Simulation summary

In experiments on undoped HgSe (F-43m), the band gap is 0.0 eV (zero-gap material). With DD-RSH-CAM, we obtain for the Pt_Hg defect in cinnabar-type HgSe (1-in-12 replacement) a calculated maximum bandgap in the neighbourhood of the Fermi energy of 0.997 eV and a calculated occupied-unoccupied gap of 0.997 eV.